Calculated properties

Q: What does LDA (VWN) give for L10 VPt(110) surface (5.7-Å-thick slab) (remark: doubtful: it includes the strain energy of another functional's geometry)?
A: The surface energy is 3.11 J/m2.

Q: What does DFT (LDA) give for Ir substituting for Sr in tetragonal SrHfO3 [I4/mcm] (1 in 6)?
A: The net spin moment of the cell is 3.002 μB and the largest spin moment on one atom is 2.217 μB.